Simulation summary

Ag16Cu8NiO32P7 (P1, triclinic) by r2SCAN → formation enthalpy -1.14 eV/atom
Bi4Au2Ra (P4_2/mnm, tetragonal) by r2SCAN+rVV10 → crystal density 11.55 g/cm^3, energy above the convex hull of competing phases 72 meV/atom, E_coh 3.09 eV/atom, total density of states (TDOS) at E_F 0.51 per eV per atom
ZrAg2TeO6 (R-3, rhombohedral) by r2SCAN → formation enthalpy -1.60 eV/atom
Pt2Fe3 (I4/mmm, tetragonal), (105) surface by RPBE → E_ad of H using RPBE -0.50 eV
OsLi2O4 (P-1, triclinic) by r2SCAN+rVV10 → crystal density 6.18 g/cm^3, energy above the convex hull of competing phases 23 meV/atom, E_coh 4.97 eV/atom
Ga2CaTe4 (I422, tetragonal) by the study of doping limits (r2SCAN+rVV10, against HSE06's band edges) → p-type doping limit above the VBM 0.21 eV, depth of the n-type pinning level below the bottom of the conduction band -0.25 eV
IrTe2 (C2/m, monoclinic) by r2SCAN+rVV10 → formation enthalpy -0.34 eV/atom
YIn2 (I41/amd) by RPBE (remark: −1.15 eV on another face) → E_ad of N using RPBE -0.47 eV
Cu2Tl2S3 (Pnma, orthorhombic) by r2SCAN → crystal density 6.77 g/cm^3, energy above the convex hull of competing phases 38 meV/atom, E_coh 3.29 eV/atom
Al2MgSiN4 (Pmn2_1, orthorhombic) by r2SCAN+rVV10 → formation enthalpy -1.55 eV/atom
TiCu3Al (Cmcm) by r2SCAN → modulus of rigidity 63 GPa, Young modulus 167 GPa
MgAg2Te2 (P-3m1, trigonal) by G0W0 with spin-orbit coupling → calculated bandgap 1.38 eV
Pb5Zr2Ti3O15 (Pmm2) by py-sc-fermi, on r2SCAN's energies with HSE06's band edges → Fermi level relative to the VBM at 300 K 0.89 eV, log10 of the free hole concentration in cm⁻³ at 300 K 4.4, log₁₀(incorporated acceptor concentration/cm⁻³) 20.4
Au5Pd6Zr (Cmmm, orthorhombic), (021) surface by r2SCAN → surface energy 1.51 J/m^2
Ga4Mg2Y (C2/c, monoclinic) by r2SCAN → formation enthalpy -0.39 eV/atom
Ga15Cu32PtSc16 (Im-3m, cubic) by r2SCAN, harmonic → softest optical mode frequency at the Γ point (r2SCAN, negative for an unstable mode) 31 cm-1, r2SCAN wavenumber of the highest optical mode at Γ excluding the non-analytical term 288 cm-1, r2SCAN frequency of the softest cell-doubling mode (imaginary shown as negative) 51 cm-1, max. imag. phonon freq. (r2SCAN, listed as negative, 0 if none) 0 cm-1, upper limit of the r2SCAN phonon spectrum 288 cm-1, r²SCAN mean phonon frequency 155 cm-1
HgLiPS4 (I-4, tetragonal) by optB86b-vdW → formation enthalpy -0.49 eV/atom
Heusler GaMnIr2 by r2SCAN → crystal density 15.25 g/cm^3, energy above the convex hull of competing phases -15 meV/atom, E_coh 5.58 eV/atom, total density of states (TDOS) at E_F 0.43 per eV per atom
Zr3GeO8 (I-42m, tetragonal) by r2SCAN+rVV10 → calculated bandgap 4.59 eV
W11Ta5 (Pm, monoclinic) by r2SCAN+rVV10 → formation enthalpy -0.09 eV/atom
1T-TaTe2 (P-3m1, trigonal) by r2SCAN+rVV10 → energy per unit area required to peel a layer from the bulk 23.4 meV Å⁻², E_exf (no vdW term) 6.17 meV Å⁻²
Ir2SnSb (Pmc21) by r2SCAN+rVV10 → B_0 158 GPa
Cs8Cu16V7WSe32 (P1) by r2SCAN+rVV10 → modulus of rigidity 10 GPa, Young modulus 27 GPa
Cu2MgO4 (I41/amd) by r2SCAN → V/N 11.2 Å^3/atom
Ga2ZnSc3 (Cmcm, orthorhombic) by r2SCAN → maximum local magnetic moment 0.20 μB, μ_0M_s 0.11 T, absolute DOS spin polarization at E_F 10 %, E(lowest non-FM order) − E(FM) 9 meV per magnetic atom
W3TiB4 (Pmm2, orthorhombic) by r2SCAN → V/N 10.3 Å^3/atom
Ga6Co5 (Immm, orthorhombic), (011) surface by r2SCAN → surface energy 1.69 J/m^2
face-centered cubic Th, (110) surface by r2SCAN → E_vac − E_F 3.08 eV [expt.: Th (Fm-3m): work function = 3.35 eV (polycrystal, thermionic)]
Bi4As3Se (Pm, monoclinic), (011) surface by r2SCAN+rVV10 → surface energy 0.44 J/m^2
NiTb2Si (Amm2, orthorhombic), (001) surface by RPA, on RPBE's structures → ΔE_ads of CO at the RPA level -2.09 eV
Ni6Fe3Mn (P2_1/m, monoclinic) by r2SCAN → maximum local magnetic moment 3.54 μB, μ_0M_s 1.72 T, absolute DOS spin polarization at E_F 47 %, E(lowest non-FM order) − E(FM) 30 meV per magnetic atom
Ag2CuAsSe4 (I-42m), (102) surface by r2SCAN+rVV10 → surface energy 0.35 J/m^2